We ran HSE06 on r²SCAN+rVV10 geometries on 2L MoSSe (SMoSe–SeMoS, AbA BcB stacking) (under a vertical pressure of 8 GPa, sites lettered from the bottom, anions in capitals) (remark: not checked against measurements) and found that its computed electronic band gap is 1.34 eV.